DFT results

formula	space group	theory	remark	result
Ga4PAsSb2	Pmm2	SevenNet-0 (machine-learned potential)	-	V/N 25.8 A^3/atom
wurtzite SiGe	-	WC	-	V/N 21.2 A^3/atom
Al2CF2	P-3m1	DFT (PBEsol)	doubtful	mean electronic dielectric constant ε_∞ 3.439; n_∞ (orientational average) 1.854
AgInSTe	I2_12_12_1	evGW0@r²SCAN	-	computed minimum vertical band gap 1.160 eV